According to linear response in r2SCAN, ordered CaIn0.5Ga0.5 (space group Fm-3m, #225) (spin-orbit: if heavy) has an electron-phonon coupling strength from r²SCAN with any correction for spin-orbit interaction of 0.75.

At the linear response in r2SCAN level, Ag3Cs7 (space group P-3m1, #164) (spin-orbit: if heavy) (remark: relaxed again to a volume 9% larger than its try's) shows an electron-phonon coupling strength from r²SCAN with any correction for spin-orbit interaction of 0.15.

At the linear response in r2SCAN level, Zr11Al7 (space group P-31m) (spin-orbit: if heavy) shows an electron-phonon coupling strength from r²SCAN with any correction for spin-orbit interaction of 0.63.

According to linear response in r2SCAN, AlTc16Zr4Sc3 (space group P3m1, #156) (spin-orbit: if heavy) has an electron-phonon coupling strength from r²SCAN with any correction for spin-orbit interaction of 1.20.

According to linear response in r2SCAN, Ga2Zn2Ba (space group I4/mmm, #139) (spin-orbit: if heavy) has an electron-phonon coupling strength from r²SCAN with any correction for spin-orbit interaction of 0.61.

According to linear response in r2SCAN, Pd4La5S (space group Immm, #71) (spin-orbit: if heavy) has an electron-phonon coupling strength from r²SCAN with any correction for spin-orbit interaction of 0.59.

At the linear response in r2SCAN level, Ru3Ti3AsP2 (space group P3, #143) (spin-orbit: if heavy) shows an electron-phonon coupling strength from r²SCAN with any correction for spin-orbit interaction of 1.99.

At the linear response in r2SCAN level, Heusler GaVRu2 (spin-orbit: if heavy) shows an electron-phonon coupling strength from r²SCAN with any correction for spin-orbit interaction of 0.11.

According to linear response in r2SCAN, Zr2YN3 (space group P-3m1, #164) (spin-orbit: if heavy) has an electron-phonon coupling strength from r²SCAN with any correction for spin-orbit interaction of 0.72.

At the linear response in r2SCAN level, Tc4VTi (space group P4/mmm, #123) (spin-orbit: if heavy) shows an electron-phonon coupling strength from r²SCAN with any correction for spin-orbit interaction of 0.51.

At the linear response in r2SCAN level, Al2B3 (space group R-3m, #166) (spin-orbit: if heavy) shows an electron-phonon coupling strength from r²SCAN with any correction for spin-orbit interaction of 0.55.

According to linear response in r2SCAN, CuZr3O (space group Cmcm, #63) has an electron-phonon coupling strength from r²SCAN with any correction for spin-orbit interaction of 0.73.

According to linear response in r2SCAN, Nb2NaCS2 (space group P63/mmc, #194) (spin-orbit: if heavy) has an electron-phonon coupling strength from r²SCAN with any correction for spin-orbit interaction of 0.60.

According to linear response in r2SCAN, Cd3Ni3Mg2 (space group P4/mmm, #123) (spin-orbit: if heavy) has an electron-phonon coupling strength from r²SCAN with any correction for spin-orbit interaction of 0.20.

At the linear response in r2SCAN level, V4C3 (space group Cmmm, #65) (spin-orbit: if heavy) shows an electron-phonon coupling strength from r²SCAN with any correction for spin-orbit interaction of 0.49.

At the linear response in r2SCAN level, Nb3Li2O6 (space group P63/mcm, #193) (spin-orbit: if heavy) shows an electron-phonon coupling strength from r²SCAN with any correction for spin-orbit interaction of 0.76.